First-principles data

MgN5Ti4 (C2/m, No. 12) by r2SCAN+rVV10 → modulus of rigidity 201 GPa, modulus of elasticity in tension 483 GPa
Ca7O48Pd8SnTe8 (P-3, No. 147) by r2SCANh → average volume per atom 12.9 Å^3/atom
TaTe5 (Cmcm, No. 63) by vdW-DF-cx → formation energy from the elements -0.15 eV per atom
As32Cd8Ge8In15Pd (I-4, No. 82) by r2SCAN+rVV10 → formation energy from the elements -0.21 eV per atom
Zr5Al3 (I4/mcm), (101) surface by r2SCAN meta-GGA → F adsorption energy (r2SCAN) -2.962 eV
RbAgS3 (C2/c) by r2SCAN meta-GGA → electronic dielectric permittivity εel (r2SCAN meta-GGA) 4.97
FeNiO5P (Pnma, No. 62) by r2SCAN+U+rVV10 → modulus of rigidity 65 GPa, modulus of elasticity in tension 170 GPa
Ga4Hf2Ti3 (P21/c, No. 14), (30-2) surface plane by RPBE → adsorption energy of atomic hydrogen at the GGA-RPBE level -1.091 eV